bismuth adatom on copper (110) | transition-state theory on r2SCAN+rVV10 (remark: this method missed its lab check on barriers) | rate per path of hopping in the second easiest direction (25 °C) 9e-12 s⁻¹ | rate per path of hopping in the second easiest direction (100 °C) 4.2e-07 s⁻¹ | rate per path of hopping in the second easiest direction (250 °C) 0.088 s⁻¹ | rate per path of hopping in the second easiest direction (400 °C) 78 s⁻¹
a single Bi adatom on W(100) | transition-state theory on r2SCAN+rVV10 (remark: this method missed its lab check on barriers; the slab's magnetism may be an artefact) | rate per path of hopping in the second easiest direction (25 °C) 5e-09 s⁻¹ | rate per path of hopping in the second easiest direction (100 °C) 7.2e-05 s⁻¹ | rate per path of hopping in the second easiest direction (250 °C) 4.0 s⁻¹ | rate per path of hopping in the second easiest direction (400 °C) 1700 s⁻¹